DFT results

At the DFT (r2SCAN) level, La2Ni6GaSi (C2/m) shows a number of electrons in occupied 4s states per Ga atom of 1.3, a centroid of the occupied Ga 4s PDOS (EF = 0) of -7.17 eV, a number of electrons in occupied 4p states per Ga atom of 2.5, a centroid of the occupied Ga 4p PDOS (EF = 0) of -2.93 eV, a number of electrons in occupied 3p states per Si atom of 3.1 and a centroid of the occupied Si 3p PDOS (EF = 0) of -3.71 eV.
According to r2SCAN with spin–orbit coupling, BaCaMgTe3 (barium calcium magnesium telluride) (Cmcm) has a r2SCAN band gap with spin-orbit coupling of 1.64 eV.
At the r2SCAN+rVV10 level, CdCl2·H2O (Cmcm) shows a number of electrons in occupied 4d states per Cd atom of 10, a barycentre of the filled part of the Cd 4d band referenced to the valence band edge Ev of -6.77 eV, a number of electrons in occupied 2p states per O atom of 5.1, a barycentre of the filled part of the O 2p band referenced to the valence band edge Ev of -5.09 eV, a number of electrons in occupied 1s states per H atom of 0.3 and a barycentre of the filled part of the H 1s band referenced to the valence band edge Ev of -7.54 eV.
According to r2SCAN+rVV10, Cs2Cu2CdBr6 (cesium copper cadmium bromide) (C2/m) has an energy separation between the two highest valence bands of 0.00 eV.